Calculations on magnesium orthogermanate (space group I4/mmm, tetragonal) with HSE06+BSE yield a reflectivity at 589 nm of 9.548 % and a refractive index at 589 nm of 1.894. In experiments on Mg2GeO4 (spinel, Fd-3m), the refractive index is 1.768 (at 589 nm). With PBEsol, we obtain for Cu4ZnCdO8 (space group F-43m) a reflectivity at 589 nm of 45.19 %, a refractive index at 589 nm of 2.511, an optical extinction coefficient at a wavelength of 589 nm of 2.449, a refractive index at 193 nm of 1.153 and an optical extinction coefficient at a wavelength of 193 nm of 0.445.